{"compound": "MgHfPd2Bi2", "space_group": "No. 122", "method": "r²SCAN + spin-orbit coupling", "remark": "The undoped crystal's own electrons and holes change the coefficient by 10 μV/K or more up to 10¹⁹ per cm³ at 300 K, up to 10²⁰ at 600 K and up to 10²⁰ at 900 K, and the second set's often at heavier doping and lower temperature too. Those values hang on the overlap, and on giving electrons and holes the same relaxation time. HSE06 gives these bands no gap", "undoped carriers of each sign (300 K) [per cm³]": 1.2e+19, "undoped carriers of each sign (600 K) [per cm³]": 4.1e+19, "undoped carriers of each sign (900 K) [per cm³]": 9e+19}
{"compound": "Co2As2O5", "space_group": "No. 2", "method": "r²SCAN+U", "remark": "without LO-TO splitting", "highest zone-center phonon [cm-1]": 792}
{"compound": "CsDyS2", "space_group": "R-3m", "system": "electrons", "method": "r²SCAN + spin-orbit coupling", "Seebeck coefficient at 600 K (doping 1e+18 per cm³) [μV/K]": -603, "Seebeck coefficient at 600 K (doping 1e+19 per cm³) [μV/K]": -405, "Seebeck coefficient at 600 K (doping 1e+20 per cm³) [μV/K]": -215, "Seebeck coefficient at 600 K (doping 1e+21 per cm³) [μV/K]": -70}
{"compound": "CaO3", "space_group": "No. 41", "method": "r2SCAN meta-GGA", "nearest neighbours (O–O) [Å]": 1.45, "nearest neighbours (Ca–O) [Å]": 2.36}
{"compound": "Bi4Ti3O12", "space_group": "No. 9", "method": "r2SCAN meta-GGA", "largest longitudinal e [C/m²]": 7.65, "largest longitudinal d [pC/N]": 83.3, "largest shear d [pC/N]": 178, "size of hydrostatic d [pC/N]": 49.2, "largest longitudinal g [mV m/N]": 64.3, "largest thickness coupling k2 [%]": 41.1}
{"compound": "Y3AlO6", "space_group": "No. 148", "system": "at 300 K", "method": "r2SCAN meta-GGA", "lattice thermal conductivity (a) [W/(m K)]": 10, "lattice thermal conductivity (b) [W/(m K)]": 10, "lattice thermal conductivity (c) [W/(m K)]": 8.7}
{"compound": "Ag2MgSnSe4", "space_group": "No. 82", "system": "p-type transport", "method": "HSE06 + spin-orbit coupling", "highest power factor over relaxation time (with a coefficient of at least 100 microvolt per K, 300 K) [×10¹⁰ W/(m K² s)]": 7.3}
{"compound": "Nd4Si2O7Se3", "space_group": "No. 141", "system": "at 600 K", "method": "r2SCAN meta-GGA", "frequency below which heat is carried (50%) [cm-1]": 52, "frequency below which heat is carried (90%) [cm-1]": 206}
{"compound": "Rb6CaI8", "space_group": "R-3", "method": "r²SCAN+rVV10", "rms displacement along one axis at 0 K (Rb) [Å]": 0.059, "rms displacement along one axis at 0 K (Ca) [Å]": 0.058, "rms displacement along one axis at 0 K (I) [Å]": 0.052}
{"compound": "Li2CdGeO4", "space_group": "No. 31", "method": "r2SCAN meta-GGA", "remark": "signs depend on the cell's orientation", "electrons' part of the Pockels coefficient (r33) [pm/V]": -0.61, "electrons' part of the Pockels coefficient (r23) [pm/V]": 0.15, "electrons' part of the Pockels coefficient (r13) [pm/V]": -0.05, "electrons' part of the Pockels coefficient (r42) [pm/V]": 0.14, "electrons' part of the Pockels coefficient (r51) [pm/V]": -0.06}
{"compound": "Nd2Sn2O7", "space_group": "No. 227", "method": "HSE06 hybrid DFT", "electronic permittivity": 3.96, "refractive index": 1.99, "birefringence": 0.000, "reflectance below the gap": 0.110, "electronic polarisability [Å³ per formula unit]": 17.7}
{"compound": "cubic BAs", "space_group": "F-43m", "method": "r2SCAN meta-GGA", "rms displacement along one axis (B, 0 K) [pm]": 5.3, "rms displacement along one axis (B, 300 K) [pm]": 6.5, "rms displacement along one axis (As, 0 K) [pm]": 3.3, "rms displacement along one axis (As, 300 K) [pm]": 5.4}
{"compound": "CdAl4As4Se", "space_group": "No. 160", "method": "r2SCAN meta-GGA", "remark": "signs depend on the cell's orientation", "second-harmonic coefficient (d33) [pm/V]": 37.7, "second-harmonic coefficient (d22) [pm/V]": -22.7, "second-harmonic coefficient (d31) [pm/V]": -17.5}
{"compound": "SnNbS2", "space_group": "P63/mmc", "method": "r2SCAN meta-GGA", "mean on site force constant (Sn) [N/m]": 34, "mean on site force constant (Nb) [N/m]": 306, "mean on site force constant (S) [N/m]": 177}
{"compound": "SrAgO2", "space_group": "No. 12", "method": "r2SCAN meta-GGA", "rms displacement along one axis at 0 K (Ag) [Å]": 0.041, "rms displacement along one axis at 0 K (Sr) [Å]": 0.041, "rms displacement along one axis at 0 K (O) [Å]": 0.060}
{"compound": "Ti2ZnN", "space_group": "No. 194", "method": "r2SCAN meta-GGA", "percent change of axes for 1 percent of volume (a)": 0.31, "percent change of axes for 1 percent of volume (c)": 0.38}